* Y6Ir5Zn (Immm), 193Ir Mössbauer spectrum: r²SCAN mean IS (vs. metallic Ir) 1.50 mm/s
* orthorhombic ordered Ta1.5Nb1.5Ir (Pmm2, No. 25), 193Ir Mössbauer spectrum: r²SCAN mean IS (vs. metallic Ir) 1.51 mm/s
* CoRh5Ir4 (P4/mmm), 193Ir Mössbauer spectrum: r²SCAN mean IS (vs. metallic Ir) 0.47 mm/s
* HfIr (Cmcm), 193Ir Mössbauer spectrum: r²SCAN mean IS (vs. metallic Ir) 1.54 mm/s
* Ti5CrIr4 (P4/mmm), 193Ir Mössbauer spectrum: r²SCAN mean IS (vs. metallic Ir) 1.39 mm/s
* V2Ir9Pt (P4/mmm), 193Ir Mössbauer spectrum: r²SCAN mean IS (vs. metallic Ir) 0.43 mm/s
* tetragonal strontium iridium gold antimonide (Sr2Ir3AuSb4) (P-4m2, No. 115), 193Ir Mössbauer spectrum: r²SCAN mean IS (vs. metallic Ir) -0.37 mm/s
* orthorhombic scandium iridium silicide (Sc3Ir2Si4) (Pnma, No. 62), 193Ir Mössbauer spectrum: r²SCAN mean IS (vs. metallic Ir) 0.40 mm/s
* orthorhombic intermetallic V2Co3Ir3 (Pmmm, No. 47), 193Ir Mössbauer spectrum: r²SCAN mean IS (vs. metallic Ir) 1.34 mm/s
* tetragonal yttrium iridium indium boride (Y2Ir5InB2) (P4/mbm, No. 127), 193Ir Mössbauer spectrum: r²SCAN mean IS (vs. metallic Ir) -0.30 mm/s
* La2Ir3Pd2B4 (Fmmm), 193Ir Mössbauer spectrum: r²SCAN mean IS (vs. metallic Ir) 0.79 mm/s
* orthorhombic intermetallic V2RhIr5 (Amm2, No. 38), 193Ir Mössbauer spectrum: r²SCAN mean IS (vs. metallic Ir) 0.79 mm/s
* orthorhombic intermetallic Ca6Ir2Au (Immm, No. 71), 193Ir Mössbauer spectrum: r²SCAN mean IS (vs. metallic Ir) 2.02 mm/s
* orthorhombic lanthanum iridium antimonide (La2Ir3Sb4) (Pnma, No. 62), 193Ir Mössbauer spectrum: r²SCAN mean IS (vs. metallic Ir) -0.45 mm/s
* tetragonal scandium iridium phosphide (Sc2Ir5P2) (P4/mmm, No. 123), 193Ir Mössbauer spectrum: r²SCAN mean IS (vs. metallic Ir) -0.03 mm/s
* tetragonal intermetallic MgCr2Ir3 (P4/mmm, No. 123), 193Ir Mössbauer spectrum: r²SCAN mean IS (vs. metallic Ir) 0.93 mm/s
* Bi34Ir3Br37 (P1), 193Ir Mössbauer spectrum: r²SCAN+rVV10 mean IS (vs. metallic Ir) -0.16 mm/s
* orthorhombic intermetallic Nb3Ir5 (Cmmm, No. 65), 193Ir Mössbauer spectrum: r²SCAN mean IS (vs. metallic Ir) 0.72 mm/s
* orthorhombic iridium zinc boride (Ir2Zn2B) (Cmcm, No. 63), 193Ir Mössbauer spectrum: r²SCAN mean IS (vs. metallic Ir) -0.59 mm/s
* tetragonal intermetallic V3Ir4Zn (P4/mmm, No. 123), 193Ir Mössbauer spectrum: r²SCAN mean IS (vs. metallic Ir) 0.96 mm/s
* tetragonal intermetallic CrNiIr6 (P4/mmm, No. 123), 193Ir Mössbauer spectrum: r²SCAN mean IS (vs. metallic Ir) 0.53 mm/s
* orthorhombic lanthanum iridium oxide (La6Ir3O) (Cmc21, No. 36), 193Ir Mössbauer spectrum: r²SCAN mean IS (vs. metallic Ir) 3.04 mm/s
* TiIrGe (Ima2), 193Ir Mössbauer spectrum: r²SCAN mean IS (vs. metallic Ir) -0.22 mm/s
* Ra4AcIr3O12 (C2/m), 193Ir Mössbauer spectrum: r²SCAN mean IS (vs. metallic Ir) -0.53 mm/s
* La2MnIr3Ge4 (P-4m2), 193Ir Mössbauer spectrum: r²SCAN mean IS (vs. metallic Ir) 0.37 mm/s
* orthorhombic intermetallic Hf2Ir3Pt3 (Pmmm, No. 47), 193Ir Mössbauer spectrum: r²SCAN mean IS (vs. metallic Ir) 0.12 mm/s
* tetragonal lanthanum magnesium iridium boride (La2MgIr5B2) (P4/mbm, No. 127), 193Ir Mössbauer spectrum: r²SCAN mean IS (vs. metallic Ir) 0.05 mm/s
* tetragonal calcium iridium zinc arsenide (Ca2Ir4ZnAs3) (P-4m2, No. 115), 193Ir Mössbauer spectrum: r²SCAN mean IS (vs. metallic Ir) -0.28 mm/s
* tetragonal lanthanum tantalum iridium germanide (La2TaIr4Ge3) (P-4m2, No. 115), 193Ir Mössbauer spectrum: r²SCAN mean IS (vs. metallic Ir) 0.38 mm/s
* CrMn3Ir12 (P4/mmm), 193Ir Mössbauer spectrum: r²SCAN mean IS (vs. metallic Ir) 0.50 mm/s
* orthorhombic intermetallic Ni13Ir3 (Amm2, No. 38), 193Ir Mössbauer spectrum: r²SCAN mean IS (vs. metallic Ir) 0.92 mm/s
* tetragonal intermetallic Ca2TaIr4Ga3 (P-4m2, No. 115), 193Ir Mössbauer spectrum: r²SCAN mean IS (vs. metallic Ir) 0.89 mm/s